Calculated properties

Task: estimate the BLYP result for ReMo3S5Se3 (Pm) (remark: doubtful: it includes the strain energy of another functional's geometry).
Answer: heat of formation -0.53 eV/atom

Task: estimate the PET-OMat-S (machine-learned potential) result for Fe3Ni5 (Amm2).
Answer: incompressibility 241 GPa

Task: estimate the PBE+D3(BJ) result for a two-dimensional structure of ordered In0.5Ga0.5S0.5Se0.5 (Cm) (number of layers: 1) (remark: doubtful).
Answer: electron affinity 4.12 eV

Q: What does PBE0@PBE give for a two-dimensional structure of ordered GaTe0.25Se0.75 (Cm) (number of layers: 1) (remark: doubtful)?
A: The electron affinity is 3.30 eV.

Task: estimate the PBE result for titanium-site zirconium in TiTaMo6 (P4/mmm) (site fraction 1/4).
Answer: energy of substitution 0.56 eV

Q: What does HSEsol give for BaSrPI (R3m)?
A: The computed widest DOS gap near the Fermi level EF is 2.064 eV and the computed HOMO-LUMO gap is 2.064 eV.

Q: What does PBE give for the (11-20) surface of HfMoN2 (P-6m2) (slab thickness = 7.2 Å)?
A: The electron work function is 3.08 eV.

Q: What does LDA give for the (001) surface of CoPdSi2 (P2_1) (slab thickness = 4.6 Å)?
A: The Fermi-level density of states is 0.342 states/eV per atom.

Q: What does PET-MAD-S 1.6 (machine-learned potential) give for IrRh2Sn (I4/mmm)?
A: The average volume per atom is 15.1 A^3/atom.

Task: estimate the PBE result for the (11-20) surface of ordered Ga0.5Al0.5N (P3m1) (slab thickness = 6.3 Å).
Answer: E_vac − E_VBM 5.83 eV

Q: What does PBEsol give for silicon-site arsenic (next to 1 Si) in Ba5Si3 (P4/ncc) (site fraction 1/12)?
A: The density of states within about 0.4 eV of the Fermi energy is 0.626 states/eV per atom.

Q: What does LDA give for the (001) surface of calcium molybdenum oxide (CaMoO4) (I4_1/a) (slab thickness = 8.3 Å)?
A: The electron affinity is 4.30 eV.

Q: What does PBEsol give for a neutral germanium-site vacancy (site 4 of 5) in Ge5Si7 (P3m1) (36-atom supercell) (remark: doubtful)?
A: The total spin moment per cell is 0.169 Bohr magnetons and the maximum local spin moment is 0.012 Bohr magnetons.

Task: estimate the PBEsol result for platinum-site ruthenium in PtCuAl4 (I422) (site fraction 1/4).
Answer: lattice constant a 6.069 Å, cell length c 4.938 Å, average bond length at the dopant site (10 nearest neighbors) 2.543 Å and atomic volume change ΔΩ/Ω0 -0.538 %

Task: estimate the PET-OMat-S (machine-learned potential) result for the (010) surface of VWSi4 (Cmmm) (3.9 Å film).
Answer: surface energy 2.18 J m-2

Task: estimate the LDA result for nitrogen-site carbon (site 1 of 4) in CrMoN2 (P3m1) (with 6.25% carbon) (remark: doubtful).
Answer: density of states within about 0.4 eV of the Fermi energy 0.558 states/eV per atom

Task: estimate the PBE result for the (0001) surface of C40 moly disilicide (slab thickness = 8.8 Å).
Answer: surface energy 2.02 J m-2

Q: What does BLYP give for cadmium-site copper in cadmium thiochromite (CdCr2S4) (I4_1/amd) (site fraction 1/4) (remark: doubtful: it includes the strain energy of another functional's geometry)?
A: The energy of substitution is 1.20 eV.

Task: estimate the HSE06@PBE result for the (100) surface of β-gallium sesquioxide (slab thickness = 6.0 Å).
Answer: E_vac − E_VBM 8.39 eV

Q: What does PBE+D3(BJ) give for neutral antisite germanium on the cadmium sublattice in CdGa2GeN4 (I-4) (supercell size: 32 atoms, reference: pure elements) (remark: doubtful: it includes the strain energy of another functional's geometry)?
A: The formation energy is 1.76 eV.

Task: estimate the LDA result for a two-dimensional structure of zirconium nitride bromide (ZrNBr) (R-3m) (3-layer-thick film).
Answer: E_vac − E_VBM 6.37 eV

Task: estimate the PBE0 result for oxygen-site nitrogen (site 1 of 2) in ordered Hf0.5Zr0.5SiO4 (I-4) (site fraction 1/16).
Answer: computed HOMO-LUMO gap 3.704 eV, total spin moment per cell 1 Bohr magnetons and maximum local spin moment 0.550 Bohr magnetons

Task: estimate the PBE result for the (001) surface of rhodium monogermanide (RhGe) (Pnma) (slab thickness = 6.5 Å).
Answer: nearest-neighbor distance averaged over all atoms 2.462 Å, height difference between the highest and lowest nuclei in the film 5.449 Å and shortest interatomic distance d_min 2.459 Å

Q: What does PBE+D3 give for the (100) surface of Li2AgCd (F-43m) (4.6 Å film) (remark: doubtful)?
A: The density of states within about 0.2 eV of the Fermi energy is 0.376 states/eV per atom.